Relaxed structures from a DFT study of a Si dangling bond (backed by three Si) near the interface of Al2O3 on Si(001)

They can include metastable forms and reference structures, such as a clean host or a free molecule. Learned potentials proposed many of the starting structures, and made any amorphous part.

A reaction's end (Al54H6NO93Si104, net moment 1 μB), relaxed in r2SCAN:
258
Lattice="10.8885 0 0 0 10.8885 0 0.0498 0.3116 31.9149" pbc="T T T"
O 1.445 4.267 0.033
O 4.048 7.116 0.099
Si 8.132 2.464 0.166
H 8.364 3.931 0.273
Si 0.241 5.314 0.542
Si 5.1 5.925 0.528
Si 5.978 10.434 0.495
Si 7.716 8.771 0.628
Si 10.633 0.508 0.697
Si 2.555 3.213 0.7
Si 3.045 8.269 0.715
Si 6.847 1.403 1.802
Si 1.38 6.995 1.808
Si 6.815 6.977 1.84
Si 9.466 9.736 1.892
Si 1.421 1.577 1.96
Si 4.088 4.374 1.993
Si 4.305 9.691 2.009
Si 9.764 4.303 2.136
Si 5.515 2.887 3.149
Si 2.841 0.181 3.234
Si 8.215 5.643 3.223
Si 0.033 8.362 3.172
Si 8.202 0.213 3.326
Si 2.703 5.695 3.324
Si 0.099 2.863 3.435
Si 5.557 8.29 3.374
Si 4.165 1.571 4.598
Si 6.861 4.244 4.563
Si 9.57 7.019 4.593
Si 1.422 9.704 4.561
Si 9.568 1.527 4.71
Si 1.44 4.288 4.716
Si 4.115 6.99 4.681
Si 6.889 9.697 4.693
Si 0.078 0.15 5.982
Si 5.494 0.191 5.992
Si 2.821 2.907 6.011
Si 8.199 2.922 6
Si 5.5 5.593 5.963
Si 0.029 5.652 5.993
Si 2.756 8.367 5.989
Si 8.255 8.35 6.026
Si 1.426 1.531 7.342
Si 6.858 6.966 7.337
Si 6.857 1.546 7.367
Si 4.168 4.259 7.363
Si 9.567 4.28 7.355
Si 1.411 6.998 7.358
Si 4.12 9.716 7.35
Si 9.62 9.705 7.37
Si 2.763 0.168 8.72
Si 8.243 0.178 8.709
Si 0.043 2.891 8.695
Si 5.502 2.909 8.726
Si 2.788 5.619 8.697
Si 8.214 5.626 8.722
Si 5.49 8.336 8.693
Si 0.066 8.351 8.73
Si 4.13 1.535 10.05
Si 1.412 4.256 10.042
Si 6.874 9.692 10.05
Si 9.582 1.536 10.1
Si 6.867 4.258 10.086
Si 4.146 6.968 10.078
Si 9.575 7.007 10.065
Si 1.406 9.701 10.108
Si 5.528 0.198 11.376
Si 2.75 2.869 11.397
Si 0.05 5.634 11.382
Si 2.769 8.315 11.434
Si 8.216 8.342 11.45
Si 0.035 0.161 11.485
Si 8.19 2.882 11.457
Si 5.542 5.633 11.452
Si 4.168 4.196 12.703
Si 9.55 4.311 12.726
Si 4.19 9.706 12.686
Si 1.409 1.538 12.82
Si 6.837 1.502 12.847
Si 1.387 6.952 12.793
Si 6.909 6.983 12.866
Si 9.526 9.7 12.862
Si 2.825 5.534 14.017
Si 10.847 2.956 14.072
Si 5.53 8.435 14.113
Si 2.856 11.005 14.071
Si 5.451 2.876 14.176
Si 8.274 5.585 14.241
Si 10.878 8.289 14.177
Si 8.152 0.161 14.287
Si 4.148 6.986 15.269
Si 1.448 4.204 15.375
Si 1.436 9.686 15.379
Si 9.498 1.672 15.533
Si 6.826 4.206 15.549
Si 4.1 1.485 15.568
Si 9.598 6.954 15.696
Si 6.767 9.692 15.727
Si 0.459 0.617 16.422
Si 2.159 2.294 16.58
Si 2.668 8.147 16.627
Si 5.682 5.914 16.654
Si 0.516 5.812 16.765
Si 7.97 8.106 17.036
Si 5.586 0.434 17.099
Si 7.949 2.734 17.053
O 1.57 7.024 17.175
O 6.847 6.912 17.299
O 6.958 1.388 17.517
H 4.884 5.375 17.772
O 3.596 8.727 17.802
H 0.147 0.331 17.852
O 2.188 2.356 18.244
O 0.423 5.036 18.207
O 8.516 8.754 18.406
O 8.283 3.349 18.485
O 5.184 0.373 18.736
Al 1.604 0.846 19.283
Al 1.057 3.622 19.251
O 1.497 10.021 19.274
Al 7.015 0.884 19.412
Al 3.733 8.262 19.457
O 8.776 0.609 19.606
O 2.5 4.669 19.585
O 5.434 7.614 19.596
O 0.339 2.046 19.694
Al 1.16 6.045 19.747
O 5.426 4.689 19.823
O 7.919 5.614 19.858
Al 8.642 9.637 19.94
Al 6.257 6.154 20.03
O 2.249 7.468 20
Al 7.618 3.777 20.15
O 10.688 7.203 20.089
O 6.575 2.289 20.322
Al 0.857 8.774 20.349
O 6.9 10.163 20.32
Al 4.432 11.084 20.421
O 2.886 1.037 20.507
Al 9.821 1.6 20.634
Al 3.905 4.42 20.564
O 0.278 4.676 20.576
Al 9.116 6.636 20.7
O 4.282 9.389 20.709
O 10.173 9.627 20.801
Al 6.027 8.704 20.974
O 8.073 8.108 21.088
O 9.062 3.134 21.164
O 4.132 3.027 21.616
O 6.102 6.61 21.784
O 5.222 0.72 21.929
O 3.401 5.489 21.992
O 10.59 0.925 22.059
Al 2.815 1.9 22.053
Al 5.844 2.488 22.067
O 6.921 4.047 22.06
Al 10.416 4.441 22.136
O 1.379 9.195 22.107
O 9.072 5.693 22.229
O 1.519 3.106 22.36
Al 10.648 10.02 22.511
Al 4.647 6.454 22.747
O 6.221 9.122 22.743
O 7.361 1.66 22.915
Al 8.193 8.428 22.897
Al 6.668 10.919 22.919
Al 8.319 3.11 22.978
Al 2.159 4.641 22.958
O 0.707 5.601 23.051
Al 7.213 5.564 23.103
O 9.988 8.291 23.169
O 2.169 0.894 23.326
O 3.975 7.95 23.262
O 8.355 10.204 23.255
O 10.066 3.178 23.439
Al 2.418 8.751 23.412
Al 0.433 1.831 23.487
Al 10.892 6.984 23.948
O 5.261 2.706 23.957
O 5.473 5.549 23.981
O 7.647 7.127 23.969
O 10.791 10.762 24.25
O 7.947 4.339 24.315
Al 4.973 9.158 24.278
O 2.965 4.115 24.412
O 5.717 10.808 24.498
O 1.456 7.825 24.581
Al 4.725 4.185 24.692
O 3.184 9.747 24.721
Al 9.168 10.423 24.827
Al 2.092 0.422 25.075
Al 5.019 1.392 25.071
O 1.001 2.054 25.281
O 10.234 6.175 25.362
Al 8.864 5.061 25.599
O 5.703 8.264 25.639
O 3.398 1.561 25.694
Al 7.396 7.65 25.667
O 8.582 8.993 25.693
Al 2.285 3.151 25.842
O 8.548 0.541 26.157
Al 1.995 8.425 26.205
O 5.821 1.96 26.547
O 4.459 4.317 26.464
O 1.837 4.905 26.547
O 7.713 6.07 26.48
O 1.426 10.203 26.452
O 9.925 4.232 26.78
O 3.463 7.421 26.759
Al 0.275 5.732 26.912
Al 7.335 1.342 27.101
Al 3.38 5.686 27.058
O 0.793 7.509 27.204
Al 8.222 9.745 27.333
Al 5.181 8.104 27.413
Al 4.675 2.827 27.646
O 2.695 2.872 27.734
O 7.241 8.28 27.651
Al 0.395 10.833 27.753
O 7.969 2.714 27.931
Al 9.692 2.962 27.923
O 9.919 9.7 27.969
Al 7.59 6.586 28.215
O 7.062 10.9 28.211
O 10.603 1.5 28.313
O 5.647 6.549 28.291
O 4.677 9.445 28.334
Al 10.624 8.107 28.495
O 9.413 6.86 28.568
O 0.5 5.215 28.698
O 4.4 1.343 28.783
O 3.306 5.267 28.842
O 5.567 3.773 28.874
Al 1.894 4.186 28.877
Al 2.672 1.523 28.961
O 1.76 10.921 28.962
Al 5.448 10.752 29.113
Al 7.255 3.551 29.346
O 7.919 5.171 29.323
Al 4.994 5.377 29.417
O 9.851 3.484 29.632
Al 9.783 5.368 29.63
O 1.614 2.686 29.898
O 0.489 8.581 29.931
Al 10.817 2.07 30.16
H 8.313 9.394 30.292
Al 1.343 9.942 30.413
O 7.395 2.512 30.704
O 5.662 10.836 30.84
H 9.015 8.026 30.875
N 8.181 8.607 30.917
O 0.335 0.449 31.05
O 5.489 5.493 31.052
O 10.245 5.975 31.198
H 3.417 2.903 31.532
O 2.59 9.623 31.509
O 9.75 2.068 31.872

A reaction's end (Al54H6NO93Si104, net moment 1 μB), relaxed in r2SCAN:
258
Lattice="10.8885 0 0 0 10.8885 0 0.0498 0.3116 31.9149" pbc="T T T"
O 4.038 7.085 0.085
Si 8.358 2.585 0.546
Si 0.193 5.309 0.529
Si 5.103 5.917 0.531
Si 6.012 10.437 0.496
Si 10.691 0.481 0.707
Si 2.524 3.227 0.675
Si 3.031 8.241 0.681
Si 7.739 8.799 0.832
Si 6.864 1.348 1.833
Si 1.368 6.968 1.797
Si 9.545 4.162 1.879
Si 6.783 6.954 1.889
Si 9.542 9.744 1.945
Si 1.424 1.584 1.96
Si 4.085 4.348 1.972
Si 4.289 9.684 1.966
Si 5.488 2.837 3.139
Si 2.837 0.173 3.214
Si 8.203 5.584 3.184
Si 0.044 8.308 3.193
Si 10.885 2.869 3.324
Si 2.693 5.668 3.305
Si 8.188 0.156 3.361
Si 5.509 8.29 3.377
Si 6.837 4.209 4.545
Si 4.142 1.542 4.606
Si 9.551 6.96 4.581
Si 1.422 9.687 4.552
Si 9.557 1.516 4.696
Si 1.37 4.259 4.653
Si 4.084 6.963 4.681
Si 6.863 9.655 4.716
Si 5.477 5.563 5.946
Si 0.061 0.133 5.965
Si 5.469 0.169 6.001
Si 2.759 2.878 5.97
Si 8.181 2.893 5.989
Si 0.009 5.621 5.989
Si 2.738 8.346 5.989
Si 8.232 8.286 6.017
Si 1.402 1.504 7.333
Si 4.122 4.229 7.325
Si 9.549 4.247 7.347
Si 6.835 6.921 7.334
Si 1.388 6.973 7.347
Si 9.597 9.672 7.34
Si 6.84 1.522 7.36
Si 4.101 9.69 7.351
Si 2.744 0.145 8.713
Si 8.228 0.147 8.692
Si 0.019 2.858 8.689
Si 5.466 2.885 8.7
Si 2.768 5.595 8.681
Si 8.197 5.592 8.716
Si 0.042 8.328 8.716
Si 5.472 8.303 8.686
Si 4.111 1.512 10.042
Si 1.393 4.23 10.031
Si 6.858 9.665 10.039
Si 9.562 1.503 10.095
Si 6.839 4.228 10.072
Si 4.125 6.938 10.071
Si 9.555 6.982 10.057
Si 1.384 9.678 10.099
Si 5.512 0.174 11.364
Si 2.733 2.848 11.387
Si 8.167 2.853 11.443
Si 0.034 5.611 11.37
Si 5.525 5.609 11.443
Si 2.75 8.291 11.421
Si 8.199 8.318 11.44
Si 0.017 0.137 11.48
Si 4.152 4.173 12.695
Si 9.53 4.287 12.711
Si 4.173 9.682 12.673
Si 1.395 1.516 12.811
Si 6.822 1.476 12.838
Si 1.37 6.929 12.783
Si 6.893 6.961 12.856
Si 9.509 9.676 12.855
Si 2.812 5.515 14.009
Si 10.833 2.938 14.061
Si 5.516 8.415 14.103
Si 2.844 10.983 14.062
Si 5.439 2.854 14.167
Si 8.262 5.565 14.233
Si 10.864 8.268 14.172
Si 8.141 0.141 14.282
Si 4.136 6.967 15.264
Si 1.434 4.188 15.368
Si 1.423 9.666 15.374
Si 9.49 1.652 15.528
Si 6.814 4.188 15.54
Si 4.092 1.463 15.56
Si 9.586 6.933 15.694
Si 6.755 9.67 15.721
Si 0.455 0.603 16.419
Si 2.155 2.28 16.568
Si 5.672 5.896 16.648
Si 2.659 8.131 16.621
Si 0.51 5.798 16.763
Si 7.943 2.721 17.042
Si 7.957 8.088 17.034
Si 5.582 0.417 17.092
O 1.565 7.008 17.187
O 6.836 6.891 17.314
O 6.954 1.374 17.515
H 4.87 5.359 17.765
O 3.586 8.721 17.796
H 0.152 0.322 17.853
O 2.199 2.35 18.236
O 0.423 5.026 18.213
O 8.501 8.744 18.406
O 8.273 3.336 18.479
O 5.189 0.361 18.738
Al 1.079 3.619 19.238
Al 1.61 0.846 19.273
O 1.506 10.019 19.286
Al 7.017 0.882 19.401
Al 3.729 8.27 19.451
O 8.781 0.605 19.602
O 2.522 4.67 19.57
O 5.431 7.621 19.591
O 0.346 2.05 19.683
Al 1.175 6.043 19.734
O 5.448 4.682 19.825
O 7.928 5.613 19.849
Al 8.646 9.637 19.931
Al 6.266 6.161 19.999
O 2.256 7.468 20.011
Al 7.613 3.776 20.135
O 10.699 7.198 20.084
O 6.578 2.282 20.324
O 6.907 10.168 20.34
Al 0.862 8.771 20.351
Al 4.435 11.086 20.416
O 2.891 1.042 20.505
Al 9.831 1.604 20.62
Al 3.92 4.419 20.558
O 0.318 4.669 20.587
Al 9.126 6.631 20.683
O 4.282 9.392 20.713
O 10.174 9.62 20.806
Al 6.023 8.704 20.972
O 8.085 8.104 21.077
O 9.07 3.136 21.158
O 4.138 3.032 21.625
O 6.111 6.612 21.765
O 5.214 0.727 21.934
O 10.616 0.931 22.04
O 3.414 5.489 21.992
Al 2.828 1.889 22.058
Al 5.851 2.493 22.063
O 6.931 4.048 22.054
Al 10.434 4.437 22.134
O 1.386 9.205 22.112
O 9.089 5.692 22.217
O 1.539 3.092 22.392
Al 10.655 10.036 22.511
Al 4.66 6.46 22.736
O 6.219 9.127 22.744
O 7.368 1.661 22.911
Al 8.224 8.442 22.867
Al 6.668 10.923 22.897
Al 8.331 3.11 22.964
Al 2.18 4.636 22.963
O 0.723 5.594 23.063
Al 7.231 5.568 23.073
O 10.006 8.303 23.183
O 8.354 10.211 23.24
O 2.191 0.868 23.333
O 3.993 7.955 23.268
O 10.075 3.171 23.441
Al 2.439 8.763 23.405
Al 0.437 1.814 23.498
Al 10.92 6.99 23.943
O 7.666 7.14 23.925
O 5.298 2.729 23.969
O 5.498 5.571 23.979
O 10.752 10.815 24.243
O 7.967 4.352 24.301
Al 4.996 9.168 24.278
O 2.999 4.135 24.424
O 5.737 10.821 24.501
O 1.478 7.836 24.575
Al 4.76 4.207 24.701
O 3.209 9.732 24.752
Al 9.134 10.478 24.823
Al 2.153 0.447 25.086
Al 5.081 1.42 25.087
O 1.047 2.06 25.29
O 10.268 6.181 25.371
Al 8.896 5.065 25.577
Al 7.407 7.661 25.591
O 3.453 1.574 25.7
O 5.737 8.287 25.657
O 8.53 9.04 25.69
Al 2.323 3.166 25.847
O 8.551 0.603 26.173
Al 2.045 8.464 26.176
O 7.73 6.106 26.418
O 1.442 10.236 26.427
O 4.499 4.338 26.482
O 5.872 2.011 26.569
O 1.858 4.919 26.552
O 3.494 7.433 26.75
O 9.889 4.24 26.814
Al 0.302 5.765 26.924
Al 3.405 5.7 27.059
Al 7.361 1.381 27.169
O 0.852 7.548 27.203
Al 8.215 9.761 27.337
Al 5.19 8.101 27.415
O 2.74 2.889 27.735
Al 4.723 2.86 27.681
Al 0.4 10.88 27.714
O 7.277 8.3 27.767
O 9.933 9.732 27.908
Al 9.681 2.983 27.981
Al 7.624 6.575 28.136
O 7.969 2.666 28.158
O 5.665 6.529 28.242
O 7.055 10.897 28.206
O 10.606 1.521 28.331
Al 10.642 8.152 28.445
O 4.683 9.427 28.358
O 9.468 6.872 28.489
O 0.548 5.248 28.696
O 4.422 1.346 28.791
O 3.331 5.279 28.846
Al 2.688 1.526 28.945
Al 1.923 4.191 28.883
O 1.775 10.92 28.923
O 5.608 3.775 28.953
Al 5.453 10.751 29.106
O 7.969 5.241 29.286
Al 5.015 5.4 29.417
Al 7.292 3.645 29.523
Al 9.834 5.397 29.596
O 9.914 3.532 29.663
O 1.636 2.683 29.881
O 0.335 8.674 29.956
Al 10.838 2.085 30.194
H 7.786 8.499 30.335
Al 1.353 9.954 30.382
H 9.325 8.967 30.747
O 5.787 10.837 30.814
O 0.399 0.451 31.047
O 5.566 5.582 31.024
O 7.54 3.167 31.138
N 8.483 8.473 31.08
O 10.217 6.057 31.168
H 8.828 7.505 31.187
O 2.629 9.537 31.399
H 3.39 2.933 31.5
O 9.78 2.004 31.845
O 1.448 4.578 31.904

A reaction's end (Al54H6NO93Si104, net moment 1 μB), relaxed in r2SCAN:
258
Lattice="10.8885 0 0 0 10.8885 0 0.0498 0.3116 31.9149" pbc="T T T"
O 1.422 4.239 0.039
O 4.018 7.072 0.117
Si 8.39 2.558 0.523
Si 0.217 5.301 0.523
Si 5.094 5.903 0.532
Si 6.009 10.419 0.491
Si 7.729 8.732 0.616
Si 10.716 0.376 0.661
Si 2.526 3.174 0.7
Si 3.03 8.258 0.678
H 0.25 9.664 1.001
Si 6.866 1.338 1.825
Si 1.359 6.979 1.798
Si 6.795 6.961 1.845
Si 9.548 4.159 1.865
Si 9.46 9.69 1.921
Si 1.391 1.529 1.961
Si 4.08 4.327 1.98
Si 4.293 9.68 1.978
Si 5.5 2.829 3.145
Si 2.823 0.148 3.224
Si 8.189 5.575 3.166
Si 0.008 8.292 3.211
Si 10.878 2.858 3.319
Si 2.686 5.662 3.3
Si 8.159 0.163 3.386
Si 5.521 8.268 3.359
Si 6.838 4.205 4.544
Si 4.139 1.528 4.593
Si 1.366 4.246 4.639
Si 9.533 6.934 4.584
Si 1.405 9.668 4.554
Si 9.553 1.508 4.692
Si 4.088 6.955 4.665
Si 6.854 9.626 4.717
Si 5.474 5.556 5.944
Si 0.057 0.121 5.966
Si 5.468 0.157 5.995
Si 2.756 2.871 5.96
Si 8.175 2.89 5.99
Si 10.896 5.599 5.985
Si 2.736 8.33 5.983
Si 8.225 8.272 6.024
Si 1.4 1.496 7.331
Si 4.118 4.221 7.321
Si 6.826 6.912 7.341
Si 1.385 6.96 7.344
Si 4.096 9.675 7.349
Si 9.593 9.662 7.342
Si 6.835 1.513 7.358
Si 9.545 4.237 7.351
Si 2.74 0.137 8.712
Si 8.222 0.138 8.692
Si 0.021 2.853 8.691
Si 5.463 2.879 8.699
Si 2.765 5.584 8.682
Si 8.192 5.584 8.719
Si 0.042 8.319 8.713
Si 5.468 8.298 8.691
Si 4.108 1.505 10.038
Si 1.391 4.223 10.032
Si 6.854 9.659 10.04
Si 9.559 1.496 10.09
Si 6.835 4.219 10.072
Si 4.121 6.931 10.07
Si 9.554 6.976 10.055
Si 1.382 9.668 10.096
Si 5.51 0.17 11.366
Si 2.732 2.841 11.387
Si 8.165 2.847 11.443
Si 0.032 5.606 11.372
Si 5.523 5.602 11.445
Si 2.748 8.284 11.424
Si 8.199 8.313 11.442
Si 10.905 0.13 11.479
Si 4.149 4.167 12.696
Si 9.528 4.282 12.712
Si 4.171 9.678 12.674
Si 1.393 1.511 12.81
Si 6.819 1.472 12.84
Si 1.368 6.924 12.786
Si 6.892 6.957 12.857
Si 9.509 9.672 12.857
Si 2.81 5.51 14.011
Si 10.832 2.933 14.061
Si 5.516 8.413 14.105
Si 2.842 10.981 14.062
Si 5.437 2.851 14.168
Si 8.261 5.562 14.232
Si 10.865 8.266 14.173
Si 8.139 11.026 14.283
Si 4.136 6.964 15.261
Si 1.432 4.182 15.369
Si 1.422 9.668 15.373
Si 9.487 1.651 15.526
Si 6.812 4.186 15.538
Si 4.089 1.46 15.56
Si 9.585 6.931 15.692
Si 6.753 9.671 15.723
Si 0.447 0.598 16.422
Si 2.152 2.275 16.574
Si 5.67 5.894 16.647
Si 2.662 8.132 16.619
Si 0.51 5.797 16.763
Si 7.942 2.722 17.044
Si 7.959 8.087 17.033
Si 5.58 0.422 17.099
O 1.563 7.011 17.169
O 6.838 6.889 17.296
O 6.954 1.377 17.511
H 0.133 0.307 17.849
H 4.87 5.352 17.763
O 3.596 8.716 17.788
O 2.205 2.348 18.236
O 0.427 5.027 18.207
O 8.506 8.743 18.399
O 8.276 3.348 18.471
O 5.183 0.368 18.736
Al 1.075 3.622 19.245
Al 1.617 0.848 19.285
O 1.514 10.023 19.267
Al 7.019 0.884 19.41
Al 3.743 8.267 19.448
O 8.781 0.61 19.596
O 2.519 4.67 19.573
O 5.445 7.623 19.581
O 0.344 2.05 19.668
Al 1.176 6.045 19.745
O 5.441 4.695 19.819
O 7.933 5.62 19.852
Al 8.648 9.636 19.931
Al 6.271 6.163 20.014
O 2.261 7.471 19.996
Al 7.625 3.782 20.143
O 10.703 7.202 20.084
O 6.582 2.293 20.317
Al 0.869 8.778 20.343
O 6.907 10.164 20.32
Al 4.437 11.086 20.423
O 2.894 1.044 20.511
Al 9.832 1.606 20.618
Al 3.92 4.425 20.562
O 0.306 4.673 20.579
Al 9.132 6.636 20.697
O 4.289 9.39 20.707
O 10.182 9.628 20.788
Al 6.034 8.7 20.975
O 8.091 8.111 21.084
O 9.074 3.138 21.152
O 4.145 3.035 21.62
O 6.113 6.631 21.768
O 5.23 0.73 21.927
O 10.628 0.932 22.025
O 3.418 5.495 21.988
Al 2.828 1.904 22.059
Al 5.858 2.5 22.065
O 6.937 4.06 22.05
Al 10.447 4.438 22.141
O 1.391 9.215 22.097
O 9.096 5.692 22.225
O 1.54 3.109 22.377
Al 10.654 10.037 22.5
Al 4.662 6.467 22.739
O 6.231 9.136 22.74
O 7.376 1.67 22.903
Al 8.22 8.444 22.889
Al 6.679 10.93 22.902
Al 8.336 3.12 22.967
Al 2.186 4.644 22.967
O 0.731 5.603 23.054
Al 7.235 5.577 23.095
O 3.994 7.965 23.249
O 10.011 8.305 23.165
O 8.368 10.222 23.229
O 2.192 0.881 23.327
O 10.08 3.167 23.435
Al 2.441 8.773 23.395
Al 0.439 1.805 23.5
Al 10.917 6.994 23.94
O 5.306 2.731 23.964
O 5.5 5.571 23.971
O 7.67 7.145 23.955
O 10.761 10.83 24.227
O 7.966 4.351 24.306
Al 4.997 9.175 24.269
O 3.009 4.133 24.419
O 5.749 10.827 24.497
O 1.48 7.843 24.559
Al 4.769 4.208 24.702
O 3.217 9.749 24.724
Al 9.147 10.491 24.815
Al 2.165 0.447 25.081
Al 5.093 1.423 25.088
O 1.056 2.06 25.284
O 10.261 6.171 25.354
Al 8.879 5.074 25.593
Al 7.416 7.679 25.648
O 5.724 8.283 25.63
O 3.462 1.576 25.692
O 8.578 9.046 25.667
Al 2.329 3.164 25.843
O 8.555 0.601 26.174
Al 2.033 8.454 26.174
O 1.446 10.23 26.417
O 4.512 4.351 26.478
O 1.861 4.914 26.542
O 7.728 6.098 26.452
O 5.888 2.017 26.565
O 3.493 7.439 26.744
O 9.892 4.235 26.802
Al 0.295 5.756 26.907
Al 3.403 5.707 27.049
Al 7.371 1.381 27.179
O 0.835 7.532 27.166
Al 8.244 9.771 27.32
Al 5.202 8.117 27.402
O 7.271 8.303 27.635
O 2.754 2.894 27.723
Al 4.742 2.873 27.678
Al 0.422 10.879 27.722
O 9.949 9.735 27.933
Al 9.691 2.992 27.983
O 7.979 2.666 28.163
Al 7.629 6.616 28.184
O 7.081 10.895 28.221
O 10.629 1.534 28.312
O 5.677 6.567 28.276
O 4.698 9.448 28.341
Al 10.665 8.144 28.446
O 9.469 6.887 28.495
O 0.54 5.24 28.677
O 4.446 1.362 28.782
O 3.336 5.285 28.832
Al 2.712 1.541 28.94
O 5.622 3.79 28.945
Al 1.925 4.198 28.857
O 1.81 10.937 28.909
Al 5.47 10.757 29.11
O 7.979 5.242 29.296
Al 5.018 5.411 29.412
Al 7.303 3.652 29.523
Al 9.832 5.415 29.601
O 9.918 3.531 29.67
O 1.655 2.7 29.878
O 0.527 8.594 29.886
Al 10.854 2.088 30.178
H 8.351 9.366 30.291
Al 1.398 9.947 30.36
O 5.749 10.902 30.828
H 9.051 7.995 30.875
N 8.216 8.576 30.911
O 0.383 0.445 30.974
O 5.516 5.533 31.04
O 7.544 3.15 31.14
O 10.282 6.044 31.159
O 2.677 9.59 31.413
H 3.396 2.86 31.54
O 9.806 1.985 31.855
